DFT results

At the B2GP-PLYP-D3(BJ)//ωB97X-D3(BJ) level, gaseous RuO2F (name: fluorodioxoruthenium) (remark: not checked against measurements) shows a vertical electron affinity of 2.33 eV, an EA_ad of 2.90 eV and a vertical detachment energy of the anion of 2.90 eV.
At the r2SCAN level, a Ga atom (bonded to 4 O at 1.81 to 1.87 Å) (the lower in coupling of 2 such) in amorphous multicomponent oxide with In, Ga and Zn cations in a mole ratio of 3:1:1 (melt-quench model no. 3, without defects) (remark: such values missed their lab check; a learned potential made the glass) shows a ⁷¹Ga QCC (C_Q) of -11.8 MHz and an electric field gradient asymmetry parameter of 0.72.
According to r²SCAN+rVV10, strontium-substituted ZrO₂ in the ferroelectric o-phase (Pca21) with a cation doping level of 6.25%, a compensating vacancy concentration of 3.12% of O sites and sequential dopant filling of adjacent (001) cation layers (Pbcm-mediated uniform switching, O displaced through the metal planes, Zr₃₀Sr₂O₆₂ supercell, no external stress) has a mean displacement of the anion sublattice relative to the cation sublattice of 0.670 Å and a path-averaged dynamical charge of the anion of -1.99 e.
At the rev-vdW-DF2 on r²SCAN+rVV10 geometries level, the reaction Si-O + H2O → Si-OH + H-O of one molecule with one Si-O bond in vitreous Si₂N₂O (at a typical Si–O–Si linkage of 128°, breaking bond 1.64 Å, target Si bonded to 1 O and 3 N, leaving O to 2 Si) (remark: the same calculation in r2SCAN+rVV10 missed its lab check on reaction energies; a learned potential made the glass; other bonds change too; the attacked bond doesn't fully break) shows an energy of the product minus that of the free molecule plus the empty glass of 1.27 eV.
At the r²SCAN+rVV10 level, an inhibitor layer of acetic acid (bound by AcOH + OH* → C2H3O2* + H2O) on amorphous TiO₂ with 4.1 OH/nm² (0.7 molecules per nm² in a 1.46 nm² surface cell) (remark: one patch of a glass that a learned potential made) shows an A_vdW/A_surface, with A_vdW the area covered by the molecules' van der Waals spheres of 0.11, a maximum pinhole diameter of 10.5 Å and a mean molecular height above the surface, measured to the topmost atom of 3.0 Å.
According to harmonic transition-state theory on r²SCAN+rVV10//rev-vdW-DF2, the bond scission of adsorbed BCl₂ that gives BCl* and Cl* on cobalt (0001) (remark: the same calculation in rev-vdW-DF2 missed its lab check on barriers; the saddle has no imaginary mode on a rigid slab; the saddle is mainly another motion than the bond's breaking) has a log10 of the rate constant of the forward reaction in s⁻¹ at 200 °C of 12.4, a log10 of the rate constant of the forward reaction in s⁻¹ at 300 °C of 12.4, a log10 of the rate constant of the forward reaction in s⁻¹ at 400 °C of 12.3 and a base-10 logarithm of the per-site reverse rate constant in s⁻¹ at 300 °C and unit coverages of 4.2.
At the ωB97M-V//ωB97X-D3(BJ) level, the gas-phase reaction Hf(CH3O)3Cp + cyclo[NHSiH2NHSiH2] → Hf(cyclo[NSiH2NHSiH2])(CH3O)3 + CpH (second reactant: a molecular model of a silazane ring of two Si; surface modeled: silicon nitride) (remark: not checked against measurements; a structure keeps a stray imaginary mode) shows an activation enthalpy ΔH‡ at 298 K for the singlet pathway from isolated reactants of 96.1 kJ/mol.
According to ωB97M-V/SMD//B3LYP-D4, the aqueous oxidation of the Ge-Ge bond of GeH2F-GeH3 (a cluster model of germanium) by peracetic acid (3 further explicit waters, etchant at 1 mol/L, multistep oxidation) (remark: this method missed its lab check; in ωB97M-V/SMD it lies below a neighboring minimum, so is no barrier from that side) has a ΔG_TS1 vs. isolated reactants (Ge–O bond making plus 2 H transfers, T = 25 °C) of 57.0 kJ/mol.
According to ωB97X-D3(BJ), gaseous GaH⁻ (doublet, anion of: gallium monohydride) (remark: more diffuse functions might bind the anion more) has a zero-point vibrational energy of 0.088 eV and a harmonic vibrational frequency of 1418 cm^-1.
According to CCSD(T)//ωB97X-D3(BJ), the electron-induced heterolytic dissociation Ir(CO)₂(NO) → Ir(CO)(NO)⁻ + CO⁺ in the gas phase (remark: not checked against measurements; some of this molecule's thresholds have a large triples correction) has an Eth (thermochemical, 0 K) of 14.04 eV.
According to optB88-vdW//rev-vdW-DF2, HF adsorbed on the Mo(110) surface precovered with 8.0 × 10^14 O atoms/cm² (surface cell area 1.12 nm²) (remark: the same calculation in rev-vdW-DF2 missed its lab check on clean surfaces) has a ΔE_ads (negative for stable adsorption) of -0.44 eV and a weakening of adsorption relative to the clean surface (positive if weaker) of -0.11 eV.
According to B2GP-PLYP-D3(BJ)//ωB97X-D3(BJ), the gas-phase ion-pair formation e⁻ + PdCp(NH2) → PdCp⁺ + NH2⁻ + e⁻ (remark: not checked against measurements) has an Eth (thermochemical, 0 K) of 8.56 eV.
According to HSE06, oxygen vacancy in 2:1:2 amorphous In-Ga-Zn oxide (In:Ga:Zn cation ratio) (Δμ = 0 relative to ½O₂, EF = CBM, sample 3 with 161 atoms) (remark: a learned potential made the glass; not checked against measurements) has an E_f at the most stable site (q = +2) of 1.96 eV and an E_f at the most stable site (q = 0) of 2.33 eV.
According to scalar-relativistic r²SCAN, an isolated system of one neutral silver atom and one neutral hafnium atom (lowest state found, positive when the dipole vector (− to +) points toward Hf) has a dipole moment at R = 0.4 Å of -1.27 D, a dipole moment at R = 0.45 Å of 0.48 D, a dipole moment at R = 0.5 Å of 1.48 D, a dipole moment at R = 0.6 Å of 4.11 D, a dipole moment at R = 0.7 Å of -0.56 D and a dipole moment at R = 0.8 Å of 4.00 D.
According to r2SCAN, the bound I–vacancy pair, with the vacancy on the Ti site, in NTi (space group #225) (iodine with 6 N and 4 Ti in its coordination shell) (remark: not checked against measurements; the small cell strains the interstitial, raising its energy) has a vacancy trapping energy of interstitial iodine neglecting zero-point energy (positive when trapping is favorable) of 4.80 eV and a vacancy trapping energy of interstitial iodine with zero-point correction (positive when trapping is favorable) of 4.81 eV.
According to r2SCAN, Sc on Al's site at the antiphase boundary on (110) in NiAl (space group Pm-3m) (with a shift of 1/2[1-11], after sliding sideways from the ideal structure) has a Bader charge of Sc at the site nearest the fault plane of 1.45 e, a nearest-neighbour distance of Sc at the site closest to the fault plane of 2.521 Å, a net atomic charge of Sc from Bader analysis, far from the fault of 1.48 e, a nearest-neighbor distance of Sc far from the fault of 2.55 Å and a relaxation volume far from the fault of 7.5 Å^3.